Computed values

When monoclinic Mg4ZnS3Se2 [Cm, monoclinic] is calculated with r2SCAN, the formation energy per atom is -1.44 eV per atom.